Simulation summary

PET-OMat-S+D3(BJ) (machine-learned potential) run on GaTlSeTe (P6̄m2) finished: ΔEf = -0.2 eV/atom
DFT (LDA) run on SiGe (P3m1) finished: ΔEf = 0.0 eV/atom
DFT-r2SCAN run on HfZr2CN2 (Immm) (remark: doubtful: it includes the strain energy of another functional's geometry) finished: ΔEf = -1.8 eV/atom
DFT-PBEsol run on Ti₂AgYO₆ (I4̄2m) (remark: doubtful: it includes the strain energy of another functional's geometry) finished: ΔEf = -2.7 eV/atom
PBE+U run on PbMn3O7 (P21/m) finished: ΔEf = -1.7 eV/atom
DFT (LDA) run on ZnMg₃O₄ (Pm3̄m) finished: ΔEf = -2.7 eV/atom
DFT-PBEsol run on Au4InAg (R3) finished: ΔEf = -0.1 eV/atom
rVV10 run on Si₆C₅Ge (P3m1) finished: ΔEf = 0.0 eV/atom
DFT-r2SCAN run on Zn₂LiNa₃S₄ (Imm2) finished: ΔEf = -1.1 eV/atom
PBE+U run on CoCa₂As₂O₈ (C2/m) finished: ΔEf = -2.3 eV/atom
DFT-PBEsol run on Ag5CuGe2 (Pmm2) finished: ΔEf = 0.1 eV/atom
LAK run on hexagonal InNi₂ (remark: doubtful: it includes the strain energy of another functional's geometry) finished: ΔEf = 0.1 eV/atom
DFT (LDA) run on Zn₂Cd₃MgO₆ (P3m1) (remark: doubtful: it includes the strain energy of another functional's geometry) finished: ΔEf = -1.6 eV/atom
revPBE run on PbSrAsBr (Pmm2) (remark: doubtful: it includes the strain energy of another functional's geometry) finished: ΔEf = -0.9 eV/atom
DFT-PBE run on FeVO₄ (iron orthovanadate) (Cmmm) (remark: not the ground state) finished: ΔEf = -1.8 eV/atom [experiment: FeVO4 (P-1): formation enthalpy -277.72 kcal/mol, or -2.0072 eV/atom (298 K)]
DFT-r2SCAN run on SnTe2 (I-42d) (remark: doubtful: it includes the strain energy of another functional's geometry) finished: ΔEf = -0.1 eV/atom